Crystal & System & Functional & Remark & Result \\
\hline
hydroxylated anatase TiO$_{2}$(001) surface with a terminal OH density of 4.7 nm⁻² & reaction (O)2Ti(OiPr)2* + H2O → (O)2Ti(OH)(OiPr)* + iPrOH (co-reactant's ligand exchange; following O-H* + Ti(OiPr)4 → O-Ti(OiPr)3* + iPrOH and then O-H* + O-Ti(OiPr)3* → (O)2Ti(OiPr)2* + iPrOH; the grafted Ti is bonded to two O of the surface), 1.28 nm² supercell & ωB97M-V//r2SCAN+rVV10 & not checked against measurements & pre-reaction adsorption energy, negative when bound -0.59 eV; E$_{rxn}$ (separated products vs. separated reactants) 0.28 eV; E(adsorbed products) − E(separated reactants), before desorption -0.48 eV; energy needed to release the adsorbed product into the gas phase 0.76 eV \\
fluorinated (-111) facet of m-HfO$_{2}$ carrying 18.3 F per square nanometre & ligand transfer F* + In(CH3)3 → CH3* + InF(CH3)2, which hands CH3 to a top Hf atom (originally bonded to 5 F and 3 O), 1.31 nm² supercell & HSE06-D3(BJ)//r2SCAN+rVV10 & not checked against measurements; the starting site has a lower form; the surface is metastable, as it has a lower form & binding energy of the reactant on the surface before reaction (negative if bound) -0.71 eV; reaction energy at infinite separation of both reactants and products 0.99 eV; energy of the adsorbed products relative to the separated reactants, before desorption -1.19 eV; energy of the desorbed gaseous product relative to its adsorbed state 2.18 eV \\
2×1-reconstructed Ge(001), otherwise H-terminated & reaction Si2Cl6(g) → Si2Cl5* + Cl* (dissociative adsorption) at the two atoms of one dimer (bare Ge and bare Ge), 2.56 nm² supercell & rev-vdW-DF2//r2SCAN+rVV10 & not checked against measurements & pre-reaction adsorption energy, negative when bound -0.48 eV; energy of reaction, from isolated reactants to product -1.59 eV \\
α-quartz SiO$_{2}$(10-10) with a vicinal silanol density of 7.6 nm⁻² & etch step (*O)Si(OH)3 + H2O(g) → *OH + Si(OH)4(g) (H2O breaking the last Si-O back bond; once the site has reacted with 2 H2O), cell area 1.31 nm² & HSE06-D3(BJ)//r2SCAN+rVV10 & not checked against measurements & initial-state adsorption energy E$_{ad}$ (negative for binding) -0.77 eV; energy of reaction for infinitely separated reactants and products 0.82 eV; reaction energy ΔE$_{r}$ (free reactants to adsorbed products, desorption excluded) -0.21 eV; energy required to desorb the volatile reaction product 1.03 eV \\
hydroxylated hexagonal-phase La$_{2}$O$_{3}$ (0001) (OH coverage = 10.0 nm⁻²) & reaction O-H* + Si2Cl6 → O-Si(SiCl3)Cl2* + HCl (first ligand exchange; SiCl3 = trichlorosilyl), 1.20 nm² supercell & RPBE//r2SCAN+rVV10 & not checked against measurements & pre-reaction adsorption energy, negative when bound -0.84 eV; E$_{rxn}$ (separated products vs. separated reactants) -0.41 eV; E(separated products, best site found) − E(separated reactants) -0.55 eV \\
α-PdCl$_{2}$(110) & ligand transfer Cl* + Hacac → acac* + HCl, which hands acac to a top Pd atom (originally bonded to 4 Cl), 1.55 nm² supercell & HSE06-D3(BJ)//r2SCAN+rVV10 & not checked against measurements & binding energy of the reactant on the surface before reaction (negative if bound) -0.70 eV; energy of the adsorbed products relative to the separated reactants, before desorption 2.15 eV; overall reaction energy for the lowest-energy surface structure found, separated reactants to separated products 1.23 eV \\
hydroxylated α-Al$_{2}$O$_{3}$(0001) with 15.3 bridging OH per nm² & reaction O-WF5* + H2O → O-WF4(OH)* + HF (co-reactant's ligand exchange; following O-H* + WF6 → O-WF5* + HF; the grafted W is bonded to one O of the surface), cell area 1.37 nm² & HSE06-D3(BJ)//r2SCAN+rVV10 & not checked against measurements & reactant E$_{ad}$ (negative for exothermic adsorption) -0.66 eV; reaction energy at the best site found, after byproduct desorption and relative to the separated reactants -0.07 eV \\
β-ZrF4(100) & ligand transfer F* + SiCl3(CH3) → Cl* + SiFCl2(CH3), which hands Cl to a top Zr atom (originally bonded to 6 F), 1.54 nm² cell & rev-vdW-DF2//r2SCAN+rVV10 & not checked against measurements & binding energy of the reactant on the surface before reaction (negative if bound) -0.49 eV; reaction energy at infinite separation of both reactants and products -0.19 eV; energy of the adsorbed products relative to the separated reactants, before desorption -0.48 eV; energy of the desorbed gaseous product relative to its adsorbed state 0.29 eV \\
otherwise H-terminated Si(110) & reaction SiH3Cl(g) → SiH3* + Cl* (dissociative adsorption) at two top atoms that face each other across a trough (bare Si and bare Si), 1.25 nm² supercell & HSE06-D3(BJ)//r2SCAN+rVV10 & not checked against measurements & pre-reaction adsorption energy, negative when bound -0.37 eV; energy of reaction, from isolated reactants to product -2.53 eV \\
(110) surface of ZnF$_{2}$ & ligand transfer F* + NbCl5 → Cl* + NbFCl4, which hands Cl to a top Zn atom (originally bonded to 5 F), 1.65 nm² supercell & rev-vdW-DF2//r2SCAN+rVV10 & not checked against measurements & binding energy of the reactant on the surface before reaction (negative if bound) -1.35 eV; energy of the adsorbed products relative to the separated reactants, before desorption -1.41 eV; overall reaction energy for the lowest-energy surface structure found, separated reactants to separated products -0.51 eV \\
Ge(001)-(2×1)-Cl surface & reaction PH3(g) + Cl* → PH2* + HCl(g) (exchange with a surface group; the two bonds swap partners) at a surface Sn atom next to Ge, 2.56 nm² supercell & ωB97M-V//r2SCAN+rVV10 & not checked against measurements & pre-reaction adsorption energy, negative when bound -0.22 eV; E$_{rxn}$ (separated products vs. separated reactants) 0.13 eV; E(adsorbed products) − E(separated reactants), before desorption 0.01 eV; energy needed to release the adsorbed product into the gas phase 0.13 eV \\
AlN(0001) with co-adsorbed H on surrounding sites & reaction Al(CH3)3(g) + NH2* → NH(Al(CH3)2)* + CH4(g) (exchange with a surface group; the two bonds swap partners) at a surface Al atom, H coverage of 3/4 monolayer, adjacent Al-H group, surface supercell of 1.00 nm² & HSE06-D3(BJ)//r2SCAN+rVV10 & not checked against measurements; the surface rearranged as it relaxed & pre-reaction adsorption energy, negative when bound -1.99 eV \\
β-Si$_{3}$N$_{4}$(0001) with surface group densities of 6.0 nm⁻² for NH$_{2}$ and 6.0 nm⁻² for NH & etch step (*N)2(*NH)SiH + HF(g) → (*N)2(*NH)SiF + H2(g) (HF replacing H), cell area 1.50 nm² & HSE06-D3(BJ)//r2SCAN+rVV10 with a ωB97M-V cluster correction & not checked against measurements & initial-state adsorption energy E$_{ad}$ (negative for binding) -0.74 eV \\
fluorinated (10-10) facet of wurtzite-phase ZnO carrying 11.9 F per square nanometre & ligand transfer F* + Ga(NMe2)3 → NMe2* + GaF(NMe2)2, which hands NMe2 to a top Zn atom (originally bonded to 4 F and 1 O), 1.34 nm² supercell & rev-vdW-DF2//r2SCAN+rVV10 & not checked against measurements; the surface is metastable, as it has a lower form & binding energy of the reactant on the surface before reaction (negative if bound) -1.96 eV; reaction energy at infinite separation of both reactants and products -0.79 eV \\
clean GaAs(001) β2(2×4) & reaction Zn(C2H5)2(g) → ZnC2H5* + C2H5* (dissociative adsorption) at the two atoms of one dimer (bare As and bare As), dimer in the top layer, surface cell of 2.55 nm² & HSE06-D3(BJ)//r2SCAN+rVV10 & not checked against measurements & pre-reaction adsorption energy, negative when bound -0.83 eV; energy of reaction, from isolated reactants to product -1.57 eV \\
fluorinated bixbyite In2O3(111), with 3.4 F per nm² & ligand transfer F* + SiHCl(CH3)2 → Cl* + SiHF(CH3)2, which hands Cl to a top In atom (originally bonded to 3 O and 3 F), 1.78 nm² cell & rev-vdW-DF2//r2SCAN+rVV10 & not checked against measurements; the reagent may bind far more strongly at the surface's O & binding energy of the reactant on the surface before reaction (negative if bound) -0.37 eV \\
clean GaP(001)-2×4 with mixed dimers & reaction PH2C(CH3)3(g) → PHC(CH3)3* + H* (dissociative adsorption; PHC(CH3)3 goes to the Ga atom and H to the P atom) at the two atoms of one dimer (bare Ga and bare P), cell area 2.36 nm² & HSE06-D3(BJ)//r2SCAN+rVV10 & not checked against measurements & reactant E$_{ad}$ (negative for exothermic adsorption) -1.21 eV; reaction energy ΔE$_{r}$ with respect to the isolated reactants -1.16 eV \\
hydroxylated monoclinic-phase ZrO$_{2}$(-111) at 4.5 bridging OH per nm² & reaction O-H* + Zr(MeCp)2Me(OMe) → O-Zr(MeCp)2Me* + MeOH (first ligand exchange), cell area 1.33 nm² & RPBE//r2SCAN+rVV10 & not checked against measurements; includes a rearrangement of the surface & reactant E$_{ad}$ (negative for exothermic adsorption) 1.02 eV \\
otherwise clean GaSb(110) surface & reaction AsH3(g) + CH3* → AsH2* + CH4(g) (exchange with a surface group; the molecule's H atom bonds to the surface group's C atom, and the rest of the molecule stays on the surface) at a surface Ga atom, H on an adjacent Sb, 1.58 nm² surface cell & r2SCAN+rVV10 & not checked against measurements & pre-reaction adsorption energy, negative when bound -0.68 eV; E$_{rxn}$ (separated products vs. separated reactants) -0.95 eV; E(adsorbed products) − E(separated reactants), before desorption -1.16 eV; energy needed to release the adsorbed product into the gas phase 0.21 eV \\
(100) surface of Si$_{0.5}$Ge$_{0.5}$ whose dimers each carry OH on silicon and H on germanium, on alternate sides of the row & etch step (*Ge)2(*GeH)Si(OH) + H2O(g) → (*Ge)2Si(OH)2 + *GeH2 (H2O breaking the Si-Ge dimer bond), cleavage of the 2.46 Å bond of the Si initially coordinated by O at 1.66 Å and Ge at 2.39, 2.39 and 2.46 Å, cell area 1.22 nm² & HSE06-D3(BJ)//r2SCAN+rVV10 & not checked against measurements; one random arrangement of the alloy & initial-state adsorption energy E$_{ad}$ (negative for binding) -0.56 eV; ΔE$_{rxn}$ from isolated reactants to product -0.83 eV; relative energy of the product at the best site found (separated reactants as zero) -0.91 eV \\
a-AlOF & ligand transfer F* + NbCl5 → Cl* + NbFCl4, which hands Cl to a top Al atom (originally bonded to 4 F and 2 O), 1.39 nm² supercell & rev-vdW-DF2//r2SCAN+rVV10 & not checked against measurements; one site of one small amorphous model; the starting site has a lower form & binding energy of the reactant on the surface before reaction (negative if bound) -1.40 eV; reaction energy at infinite separation of both reactants and products 0.10 eV; energy of the adsorbed products relative to the separated reactants, before desorption -0.06 eV; energy of the desorbed gaseous product relative to its adsorbed state 0.16 eV \\
(100) surface of HfF$_{4}$ & ligand transfer F* + Al(CH3)3 → CH3* + AlF(CH3)2, which hands CH3 to a top Hf atom (originally bonded to 6 F; already with 1 CH3 in place of as many F), 1.52 nm² supercell & rev-vdW-DF2//r2SCAN+rVV10 & not checked against measurements & binding energy of the reactant on the surface before reaction (negative if bound) -0.87 eV; energy of the adsorbed products relative to the separated reactants, before desorption -1.06 eV; overall reaction energy for the lowest-energy surface structure found, separated reactants to separated products 0.45 eV \\
H-terminated diamond(100)-(2×1) with one H per dimer atom & etch step H2O2(g) → H2O (near the surface, with no covalent bond to it) + O (on a further C and a further H), with the surface's C-H parted (the first reaction of H2O2 near the C-C dimer bond of (*C)2(*CH)CH), 1.01 nm² supercell & ωB97M-V//r2SCAN+rVV10 & not checked against measurements & binding energy of the reactant on the surface before reaction (negative if bound) -0.19 eV; reaction energy referenced to the separated reactants -3.21 eV \\
clean TiN(100) & reaction SiH2(NEt2)2 → SiH2(NEt2)* + NEt2* (dissociative adsorption), 1.16 nm² supercell & r2SCAN+rVV10 & not checked against measurements; its electronic state is in doubt & pre-reaction adsorption energy, negative when bound -2.74 eV; energy of reaction, from isolated reactants to product -1.53 eV \\
bare Ta(110) surface & etch step CF4(g) → CF (on 3 Ta) + 3 F (each on 3 Ta) (CF4 breaking its C-F bond), 1.23 nm² supercell & RPBE//r2SCAN+rVV10 & not checked against measurements & binding energy of the reactant on the surface before reaction (negative if bound) 0.08 eV; reaction energy referenced to the separated reactants -5.64 eV \\
clean TiC(100) & etch step CF4(g) → CF3 (near the surface, with no covalent bond to it) + F (on 1 Ti) (CF4 breaking its C-F bond), 1.21 nm² supercell & rev-vdW-DF2//r2SCAN+rVV10 & not checked against measurements & binding energy of the reactant on the surface before reaction (negative if bound) -0.18 eV; reaction energy referenced to the separated reactants 1.14 eV; reaction energy ΔE for the same dissociation step (most stable product found relative to the isolated reactants, possibly bonded differently than in the equation) 0.36 eV \\
bare Co(0001) surface & reaction Pt(MeCp)Me3 → Pt(MeCp)Me2* + Me* (dissociative adsorption), 0.84 nm² supercell & r2SCAN+rVV10 & not checked against measurements & pre-reaction adsorption energy, negative when bound -0.93 eV; energy of reaction, from isolated reactants to product -2.05 eV \\
3/4-ML F-covered GaN(0001) (ML = one F per top Ga) & ligand transfer F* + AlCl(CH3)2 → CH3* + AlFCl(CH3), which hands CH3 to a top Ga atom (originally bonded to 3 N and 3 F), 1.40 nm² supercell & RPBE//r2SCAN+rVV10 & not checked against measurements; other bonds change too; the polar slab has an unscreened field & binding energy of the reactant on the surface before reaction (negative if bound) -1.59 eV; reaction energy at infinite separation of both reactants and products -0.72 eV; energy of the desorbed gaseous product relative to its adsorbed state 1.99 eV \\
clean InP(110) & reaction AsH2C(CH3)3(g) → AsH2* + C(CH3)3* (dissociative adsorption; AsH2 goes to the In atom and C(CH3)3 to the P atom) at two bonded surface atoms (bare In and bare P), 1.47 nm² cell & RPBE//r2SCAN+rVV10 & not checked against measurements & pre-reaction adsorption energy, negative when bound -0.11 eV; energy of reaction, from isolated reactants to product -0.04 eV \\
4H-SiC(0001), with one H on each top Si atom & etch step (*C)3Si• + NF3(g) → (*C)3SiF + NF2(g) (the dangling bond taking F from NF3), 0.98 nm² cell & HSE06-D3(BJ)//r2SCAN+rVV10 with a CCSD(T) cluster correction & not checked against measurements; on the hexagonally stacked one of this polytype's two terraces & initial-state adsorption energy E$_{ad}$ (negative for binding) -0.12 eV; energy of reaction for infinitely separated reactants and products -4.28 eV; reaction energy ΔE$_{r}$ (free reactants to adsorbed products, desorption excluded) -4.38 eV; energy required to desorb the volatile reaction product 0.10 eV \\